4H-SiC, vanadium on the Si site paired with the F interstitial, 4H polytype, charge 0, on the Si site with 4 C at 1.89 to 1.90 Å; r²SCAN (remark: such values missed their lab check); initial-state C 1s binding-energy shift from the perfect crystal (mean over 2 atoms 1.9 Å from the defect's centre, the lower in value of 2 sorts there) 0.01 eV; initial-state C 1s binding-energy shift from the perfect crystal (one atom 1.9 Å from the defect's centre, the higher in value of 2 sorts there) 0.31 eV; initial-state Si 2p binding-energy shift from the perfect crystal (mean over 2 atoms 2.4 Å from the defect's centre) 0.24 eV; initial-state Si 2p binding-energy shift from the perfect crystal (mean over 2 atoms 2.7 Å from the defect's centre) 0.16 eV; initial-state C 1s binding-energy shift from the perfect crystal (one atom 2.9 Å from the defect's centre, the 3rd highest in value of 3 sorts there) -0.39 eV; initial-state C 1s binding-energy shift from the perfect crystal (mean over 2 atoms 2.9 Å from the defect's centre, the 2nd highest in value of 3 sorts there) -0.14 eV